Calculated properties

r²SCAN+rVV10 run on shorted FeCAP made of (001)-oriented Pca21 Hf₀.₅Zr₀.₅O₂ and W(110) electrodes, 8 cation planes, ordered alloy film, bcc W strained in-plane to the film, monodomain with abrupt interfaces, P from cubic fluorite, up-polarized (bottom to top), one interstitial O between planes 6 and 7 of cations from the bottom, density one per 79 Å², neutral cell, planes numbered from the interface P points away from (remark: not checked against measurements; the added atom left the layer that it was put in) finished: mean cation Bader charge in cation plane 1 = 2.46 e, mean cation Bader charge in cation plane 2 = 2.67 e, mean cation Bader charge in cation plane 3 = 2.67 e, mean cation Bader charge in cation plane 4 = 2.67 e, mean cation Bader charge in cation plane 5 = 2.67 e, mean cation Bader charge in cation plane 6 = 2.67 e
r²SCAN+rVV10 run on a shorted capacitor of monoclinic (P21/c) ZrO2 (001) between N-ended TiN(111) electrodes, 8 cation planes thick, clamped to the polar phase's lattice, twofold axis a along the polar phase's long axis, rock-salt TiN strained to fit the film, abrupt single-domain model, planes counted from an interface, mean of both sides (remark: not checked against measurements; the film didn't stay uniform, so its phase and any polarization are only the starting ones; an electrode reconstructed) finished: mean cation Bader charge in cation plane 1 = 2.62 e, mean cation Bader charge in cation plane 2 = 2.67 e, mean cation Bader charge in cation plane 3 = 2.67 e, mean cation Bader charge in cation plane 4 = 2.67 e
r²SCAN+rVV10 run on t-PbZr₀.₅Ti₀.₅O₃(001) (space group P4mm) between Rh-terminated RhAl(001) electrodes in short circuit, 17 cation planes thick, ending in (Zr,Ti)O2, ordered alloy, CsCl-type RhAl strained to fit the film, abrupt single-domain model, planes counted from the interface that the polarization points away from (remark: not checked against measurements; the electrode is strained by up to 5.2%) finished: mean cation Bader charge in cation plane 1 = 2.38 e, mean cation Bader charge in cation plane 2 = 1.41 e, mean cation Bader charge in cation plane 3 = 2.46 e, mean cation Bader charge in cation plane 4 = 1.40 e, mean cation Bader charge in cation plane 5 = 2.46 e, mean cation Bader charge in cation plane 6 = 1.40 e